First-principles data

Nb-Cr compound Nb6Cr (C2/m, monoclinic) by r2SCAN+rVV10 => density of states within about 0.2 eV of the Fermi level 1.202 states/eV per atom
zirconium selenide ZrSe (P4/nmm, tetragonal) by r2SCAN => density of states within about 0.2 eV of the Fermi level 0.648 states/eV per atom, mean Fermi velocity 3.077 10⁵ m/s